Computed values

With rev-vdW-DF2, we obtain for the CF3CO adsorbate on Rh(211) a shortest adsorbate-to-substrate O–Rh bond distance of 2.04 Å, a shortest adsorbate-to-substrate C–Rh bond distance of 2.05 Å, an O–C bond length in the adsorbate of 1.31 Å, an intra-adsorbate C–C bond length of 1.54 Å and a largest C-F bond length inside the adsorbate of 1.36 Å.